First-principles data

Task: estimate the DFT-PBEsol result for NiPdGeSi (Pm).
Answer: shortest Ni nearest-neighbour distance 2.377 Å and largest Ni–ligand distance in the first coordination shell 2.867 Å

Q: What does MACE-MPA-0+D3(BJ) (machine-learned potential) give for cubic BaBrI (F$\bar{4}$3m) (at 8 GPa)?
A: The average volume per atom is 34.8 A^3/atom.

As measured, Mg0.5Zn0.5O (alloy) has a band gap of 4.5 eV (film).
Q: What does PBE0 give for trigonal ordered Mg$_{0.5}$Zn$_{0.5}$O (P3m1) (-3% [11$\bar{2}$0] uniaxial strain)?
A: The computed E$_{gap}$ is 4.16 eV.

Q: What does DFT-PBEsol give for rhombohedral ordered RuGe$_{0.75}$Si$_{0.25}$ (R3) (ε$_{biax}$ = -2% in the (0001) plane) (remark: doubtful: the gap is so narrow that the bands may be crossed or inverted)?
A: The computed E$_{gap}$ is 0.13 eV.